Simulation summary

## SrCF [C2/m], (010) surface, 4.1 Å film
PBEsol results
computed minimum direct band gap: 3.457 eV

## FrAuI₂Cl (100) [I4/mmm], 16.2 Å slab
HSE06 results
computed minimum direct band gap: 1.708 eV